formula	system	theory	remark	result
gaseous In(vinyl)	name: vinylindium	binary-encounter-Bethe (BEB) theory on Hartree-Fock orbitals with an ωB97M-V threshold	this method missed its lab check	peak total electron-impact ionization cross section 9.69 Å²
gaseous CuCp(PF3)	name: (cyclopentadienyl)(trifluorophosphine)copper	binary-encounter-Bethe (BEB) theory on G0W0 levels//ωB97X-D3(BJ)	not checked against measurements	peak total electron-impact ionization cross section 20.9 Å²; electron energy at the peak of the ionization cross section 92 eV
gaseous Cr(CO)4	name: tetracarbonylchromium	binary-encounter-Bethe (BEB) theory on G0W0 levels//ωB97X-D3(BJ)	not checked against measurements	peak total electron-impact ionization cross section 16.8 Å²; electron energy at the peak of the ionization cross section 92 eV
gaseous TiH(NHMe)3	name: hydridotris(methylamido)titanium	binary-encounter-Bethe (BEB) theory on G0W0 levels//ωB97X-D3(BJ)	not checked against measurements	peak total electron-impact ionization cross section 22.3 Å²; electron energy at the peak of the ionization cross section 74 eV
gaseous SiH2Br2	name: dibromosilane	binary-encounter-Bethe (BEB) theory on G0W0 levels//ωB97X-D3(BJ)	this method missed its lab check	peak total electron-impact ionization cross section 12.3 Å²
gaseous Al(CF3)3	name: tris(trifluoromethyl)aluminium	binary-encounter-Bethe (BEB) theory on G0W0 levels//ωB97X-D3(BJ)	this method missed its lab check	peak total electron-impact ionization cross section 17.0 Å²
gaseous RhBr(CO)3	name: bromotricarbonylrhodium	binary-encounter-Bethe (BEB) theory on G0W0 levels//ωB97X-D3(BJ)	not checked against measurements	peak total electron-impact ionization cross section 19.0 Å²; electron energy at the peak of the ionization cross section 80 eV
gaseous GaCl2(NC4H8)	name: dichloro(pyrrolidino)gallium	binary-encounter-Bethe (BEB) theory on G0W0 levels//ωB97X-D3(BJ)	this method missed its lab check	peak total electron-impact ionization cross section 22.2 Å²
gaseous SeOBr2	name: dibromooxoselenium	binary-encounter-Bethe (BEB) theory on G0W0 levels//ωB97X-D3(BJ)	this method missed its lab check	peak total electron-impact ionization cross section 13.5 Å²
gaseous SeMe	name: methylselenium	binary-encounter-Bethe (BEB) theory on Hartree-Fock orbitals with an ωB97M-V threshold	this method missed its lab check	peak total electron-impact ionization cross section 7.28 Å²
gaseous SnF4(NCMe)	name: (acetonitrile)tetrafluorotin	binary-encounter-Bethe (BEB) theory on Hartree-Fock orbitals with an ωB97M-V threshold	this method missed its lab check; its ionization threshold is unsure	peak total electron-impact ionization cross section 12.1 Å²
gaseous Al(allyl)	name: (allyl)aluminium	binary-encounter-Bethe (BEB) theory on Hartree-Fock orbitals with an ωB97M-V threshold	this method missed its lab check	peak total electron-impact ionization cross section 11.2 Å²
gaseous MgCl(NCO)	name: chloro(isocyanato)magnesium	binary-encounter-Bethe (BEB) theory on G0W0 levels//ωB97X-D3(BJ)	this method missed its lab check	peak total electron-impact ionization cross section 10.5 Å²
gaseous Cr(CO)4(CNMe)	name: tetracarbonyl(methyl isocyanide)chromium	binary-encounter-Bethe (BEB) theory on G0W0 levels//ωB97X-D3(BJ)	not checked against measurements	peak total electron-impact ionization cross section 24.0 Å²; electron energy at the peak of the ionization cross section 88 eV
gaseous SiH3F	name: fluorosilane	binary-encounter-Bethe (BEB) theory on G0W0 levels//ωB97X-D3(BJ)	this method missed its lab check	peak total electron-impact ionization cross section 5.03 Å²
gaseous Zn(CH2Ph)Cl	name: (benzyl)chlorozinc	binary-encounter-Bethe (BEB) theory on G0W0 levels//ωB97X-D3(BJ)	this method missed its lab check	peak total electron-impact ionization cross section 22.9 Å²
gaseous SnMe2(vinyl)	name: dimethyl(vinyl)tin	binary-encounter-Bethe (BEB) theory on G0W0 levels//ωB97X-D3(BJ)	this method missed its lab check	peak total electron-impact ionization cross section 16.6 Å²
gaseous InMe(OtBu)	name: (tert-butoxo)(methyl)indium	binary-encounter-Bethe (BEB) theory on G0W0 levels//ωB97X-D3(BJ)	this method missed its lab check	peak total electron-impact ionization cross section 21.9 Å²
gaseous GeHI3	name: triiodogermane	binary-encounter-Bethe (BEB) theory on Hartree-Fock orbitals with an ωB97M-V threshold	this method missed its lab check	peak total electron-impact ionization cross section 18.8 Å²
gaseous Mg(NEtMe)(OH)	name: (ethylmethylamido)(hydroxo)magnesium	binary-encounter-Bethe (BEB) theory on Hartree-Fock orbitals with an ωB97M-V threshold	this method missed its lab check	peak total electron-impact ionization cross section 15.0 Å²
gaseous SnOI2	name: diiodooxotin	binary-encounter-Bethe (BEB) theory on Hartree-Fock orbitals with an ωB97M-V threshold	this method missed its lab check	peak total electron-impact ionization cross section 14.4 Å²
gaseous Rh(EtCp)(CO)2	name: dicarbonyl(ethylcyclopentadienyl)rhodium	binary-encounter-Bethe (BEB) theory on G0W0 levels//ωB97X-D3(BJ)	not checked against measurements	peak total electron-impact ionization cross section 29.9 Å²; electron energy at the peak of the ionization cross section 78 eV
gaseous Y(NH2)	name: amidoyttrium	binary-encounter-Bethe (BEB) theory on G0W0 levels//ωB97X-D3(BJ)	not checked against measurements	peak total electron-impact ionization cross section 9.86 Å²; electron energy at the peak of the ionization cross section 49 eV
gaseous MoO2Br	name: bromodioxomolybdenum	binary-encounter-Bethe (BEB) theory on G0W0 levels//ωB97X-D3(BJ)	not checked against measurements	peak total electron-impact ionization cross section 11.4 Å²; electron energy at the peak of the ionization cross section 80 eV
gaseous IrCp(chd)	name: (1,3-cyclohexadiene)(cyclopentadienyl)iridium	binary-encounter-Bethe (BEB) theory on G0W0 levels//ωB97X-D3(BJ)	not checked against measurements	peak total electron-impact ionization cross section 36.7 Å²; electron energy at the peak of the ionization cross section 69 eV
gaseous Ru(allyl)Br(CO)2	name: (allyl)bromodicarbonylruthenium	binary-encounter-Bethe (BEB) theory on G0W0 levels//ωB97X-D3(BJ)	not checked against measurements	peak total electron-impact ionization cross section 24.2 Å²; electron energy at the peak of the ionization cross section 74 eV
gaseous ZnH(OH)	name: hydrido(hydroxo)zinc	binary-encounter-Bethe (BEB) theory on G0W0 levels//ωB97X-D3(BJ)	this method missed its lab check	peak total electron-impact ionization cross section 5.51 Å²
gaseous In(MeCp)Me2	name: dimethyl(methylcyclopentadienyl)indium	binary-encounter-Bethe (BEB) theory on G0W0 levels//ωB97X-D3(BJ)	this method missed its lab check	peak total electron-impact ionization cross section 27.0 Å²
gaseous Ti(tBu)(OMe)3	name: (tert-butyl)trimethoxotitanium	binary-encounter-Bethe (BEB) theory on G0W0 levels//ωB97X-D3(BJ)	not checked against measurements	peak total electron-impact ionization cross section 31.2 Å²; electron energy at the peak of the ionization cross section 77 eV
gaseous In(SiH3)3	name: tris(silyl)indium	binary-encounter-Bethe (BEB) theory on G0W0 levels//ωB97X-D3(BJ)	this method missed its lab check	peak total electron-impact ionization cross section 19.2 Å²
gaseous SbCl2(OEt)	name: dichloro(ethoxo)antimony	binary-encounter-Bethe (BEB) theory on Hartree-Fock orbitals with an ωB97M-V threshold	this method missed its lab check	peak total electron-impact ionization cross section 16.3 Å²
gaseous SnMe3(vinyl)	name: trimethyl(vinyl)tin	binary-encounter-Bethe (BEB) theory on G0W0 levels//ωB97X-D3(BJ)	this method missed its lab check	peak total electron-impact ionization cross section 19.5 Å²